Simulation summary

We ran r²SCAN+rVV10 and r²SCAN on As2Te2S in P-1 and found that its ⟨ħω_LO⟩ is 20 meV.
We ran r2SCAN on L12 LaPd3 and found that its Tc using a Morel–Anderson pseudopotential μ* of 0.10 is 0.00 K and its Tc using a Morel–Anderson pseudopotential μ* of 0.16 is 0.00 K.
When Ag2CoAlF7 in P-1 is calculated with r²SCAN+U, the axial strain εa (%) at a volume strain of 1% is 0.31, the percent change in lattice parameter b per 1% change in volume is 0.39 and the per cent change in c-axis length for a unit-cell volume change of 1 per cent is 0.25.
We ran r²SCAN+rVV10 on Ba2Ca2BiSbO in #107 and found that its specific isochoric heat capacity cv at T = 298 K is 0.238 J/(g K).